First-principles data

With r2SCAN+rVV10, we obtain for polar orthorhombic Hf0.5Zr0.5O2 (space group 29) with cation-site Ho at 6.25% and compensating O vacancies on 1.56% of the O sublattice (0 GPa, Hf15Zr15Ho2O63 quasirandom supercell, single configuration) a Q_Bader(Ho), mean of 2.20 e, a Q_Bader(Hf), mean of 2.73 e, a Q_Bader(Zr), mean of 2.69 e and a Q_Bader(O), mean of -1.36 e.